dissociation of adsorbed Ni(CH2CHCH2)2 into adsorbed Ni(CH2CHCH2)(CH2CCH2) and an adsorbed H atom on Ni-terminated δ-Ni2Si(100) (axes b < a < c) by optB88-vdW//rev-vdW-DF2 (remark: the same calculation in rev-vdW-DF2 missed its lab check) => activation barrier relative to the adsorbed reactant 1.05 eV
amorphous InGaO_x (In/Ga = 1/5), O atom (neighbours Ga at 1.88 Å (which has 4 O), Ga at 1.91 Å (4 O), In at 2.14 Å (5 O)), defect-free, quenched sample 8, 1 eV broadening, energy scale calibrated to ZnO's measured peak by LAK with a full core hole on r2SCAN geometries (remark: such values missed their lab check; a learned potential made the glass) => photon energy at which the O K-edge absorption cross section first reaches 0.25 Mb 532.57 eV, O K-edge XAS centroid (528–548 eV) 538.36 eV, position of the 1st of 2 absorption peaks at the O K edge 534.3 eV, E_peak (O K-edge XAS, 2nd of 2 peaks) 538.1 eV
the gas-phase ligand exchange SiH2Cl2 + Si(CH3)3(N(CH3)2) → SiHCl2N(CH3)2 + SiH(CH3)3 by r2SCAN-D4//ωB97X-D3(BJ) (remark: not checked against measurements) => Δ_rH(298 K) -21.5 kJ/mol
reaction Ni(CH2CHCH2)(Cp)* → Ni(CH2CHCH2)* + (Cp)* on Ni/Si-terminated NiSi(111) precovered with 2.6 H per nm², 1.16 nm² cell by r2SCAN+rVV10//rev-vdW-DF2 (remark: the same calculation in rev-vdW-DF2 missed its lab check on clean surfaces' barriers; the barrier may be too high, as the path starts above the reactants' lowest state; the layer rearranges into a higher form than its reference, and a lower one may exist; the clean surface was searched harder than the layer; DFT didn't follow the whole path; the clean surface's value is doubtful) => transition-state destabilisation relative to the clean surface, both energies referenced to the gas (positive = less stable) 1.00 eV
zinc-blende GaP in F-43m, Au on Ga's site, charge +1, spin 3/2, about Td symmetry, nucleus: Ga with 4 P at 2.36 Å, 9.44 Å from the atom with the most spin, mean of 4 alike by DFT-HSE06 (remark: the ground state is unsure) => local spin population from Voronoi analysis 0.000 electrons
gaseous GeF4(OH2), name: aquatetrafluorogermanium by G0W0@ωB97X-D3(BJ)//ωB97X-D3(BJ) => binding energy of occupied level 1, counted from the highest, with levels of like energy grouped 14.4 eV, binding energy of occupied level 2, counted from the highest, with levels of like energy grouped 14.9 eV, binding energy of occupied level 3, counted from the highest, with levels of like energy grouped 15.5 eV, binding energy of occupied level 4, counted from the highest, with levels of like energy grouped 16.0 eV, binding energy of occupied level 5, counted from the highest, with levels of like energy grouped 16.7 eV, binding energy of occupied level 6, counted from the highest, with levels of like energy grouped 17.7 eV
isolated Ta adatom on Au(111) under 3% biaxial compressive strain by r2SCAN+rVV10 (remark: the adatom is only metastable, as it can enter the surface; the adatom is metastable, as it's lower once it enters or rearranges the surface; functionals disagree on its spin) => shortest distance to an Au atom at the most stable adsorption site 2.52 Å, height above the topmost atom of the clean surface at the most stable adsorption site 1.73 Å, Bader charge in the ground-state adsorption site 1.27 e, absolute Hirshfeld spin moment of the adatom at its most stable site 1.32 Bohr magnetons
gaseous Sc(iPr)Cl2⁺, doublet, rearranged, cation of: dichloro(isopropyl)scandium by ωB97X-D3(BJ) => minimum internuclear distance r_min(Sc–C) 2.348 Å, minimum internuclear distance r_min(Sc–Cl) 2.218 Å
AlN (aluminum nitride), pair made of a hafnium-for-aluminum substitution and an yttrium-for-aluminum substitution (Hf_Al–Y_Al), charge 0, spin 1/2, about C1 symmetry, nucleus: Al with 4 N at 1.85 to 1.92 Å, 3.07 Å from the atom with the most spin by r2SCAN on HSE06 geometries (remark: the isotropic part lacks core polarization) => ²⁷Al isotropic hyperfine coupling constant 6.73 MHz, ²⁷Al anisotropic hyperfine constant b (A∥ = a + 2b) 5.69 MHz
Mo growth on Mo(110) by thermal ALD, half-cycle A: Mo(CO)6, half-cycle B: (CH3)2NNH2, doses: 10 Pa for 2 s then 100 Pa for 10 s, with 5 s purges by a mean-field microkinetic model on rev-vdW-DF2 (worse than guessing on published processes) (remark: this model missed its lab check; the model has no sink for the precursor's carbon, so any that stays limits growth; saturation is unsure, as dense layers rebuild the surface; no growth of Mo, with solid C favoured; that may be false, as this functional puts deposition too far uphill; not yet steady; a gap in growth may be false, as a full layer can jam in the model) => net growth per cycle of molybdenum at a deposition temperature of 200 °C 0.067 atoms/nm²
a shorted capacitor of polar (Pca21) HfO2 (001) between Ti-ended TiN(111) electrodes, 8 cation planes thick, rock-salt TiN strained to fit the film, abrupt single-domain model, polarization counted from cubic fluorite, with 1/2 O removed for each outermost cation at its top interface, at the top electrode by TASK on r2SCAN+rVV10 geometries (remark: the same calculation in r2SCAN+rVV10 missed its lab check; electrons in the film probably pin an interface's barrier; includes any change in the interface's bonding) => electron barrier with polarization pointing away from the electrode minus that with it pointing toward the electrode 1.27 eV
amorphous In2O3, O atom (bonded to 4 In at 2.10 to 2.46 Å), defect-free, quenched sample 7 by r2SCAN with semicore states (remark: such values missed their lab check; a learned potential made the glass) => ¹⁷O QCC (C_Q) -2.71 MHz